compound  space group  case  method  result
AlCo2Ti  P4/mmm, No. 123  biaxial ε∥ = +1%, (110) plane  MACE-MPA-0 (machine-learned potential)  volume 12.4 Å3/atom
TiHfSr2O6  P4/mbm, No. 127  -  SevenNet-0 (machine-learned potential)  volume 13.1 Å3/atom
BiCa4As  I4mm, No. 107  -  DFT-PBE  lowest optical-branch frequency at the BZ center (negative for an imaginary mode) 65.82 cm^-1
MoTaS2Se2  P3m1, No. 156  biaxial ε∥ = -1.5%, (0001) plane  PBE+D3(BJ)  relative change in the (0001) interplanar spacing 0.522 %